| crystal | space group | case | method | D(E) averaged from about 0.4 eV below to about 0.4 eV above E_F [states/eV per atom] |
|---|---|---|---|---|
| Sn2Si6C7Ge | R3m | neutral C vacancy (site 6 of 7), 48-atom cell | HSEsol | 0.094 |